DFT results

[PBEsol on rescaled r²SCAN geometries] copper (Fm-3m), Ta-S complex formed by replacing two Cu atoms with one Ta and one S, 108 atoms in the defect-free supercell (remark: the same calculation in r2SCAN missed its lab check on indium's pairs in Cu and Ag; the interaction reaches far, so further shells and periodic images may matter): E_b of the most stable configuration found (E_b > 0 for attraction) = 0.285 eV